{"formula": "amorphous HfO₂ with 6.7 OH per 100 Å² of surface", "case": "bis(cyclopentadienyl)cobalt adsorbed, supercell area of 1.19 nm²", "xc": "r²SCAN+rVV10", "remark": "one patch of a glass that a learned potential made", "Δμ per cell on adsorption (positive for positive end outward) [e Å]": 0.04, "zero-point vibrational energy correction to E_ads [eV]": 0.05, "entropy of adsorption in the harmonic approximation at 250 °C and 1 bar [J/(mol K)]": -171}